DFT results

| formula | case | functional | remark | oxygen-17 quadrupolar coupling C_Q [MHz] | electric field gradient asymmetry parameter |
|---|---|---|---|---|---|
| InGaZnO4 in a low-density amorphous state at 5.24 g/cm³ | O atom (bonded to 2 In and 1 Ga; 3.11 Å from the defect) at an O vacancy holding one H (charge +1; as H on metal; the missing O was bonded to 1 In, 1 Ga and 1 Zn; nearest metals Ga at 1.6 Å, Zn at 2.1 Å, In at 2.5 Å, Zn at 3.0 Å and In at 3.6 Å) | DFT-r2SCAN | such values missed their lab check; a learned potential made the glass | 5.54 | 0.31 |